compound & symmetry & theory & calculated band gap Eg [eV] \\
\hline
ZrAuZn & Amm2 & HSE06 & 0.00 \\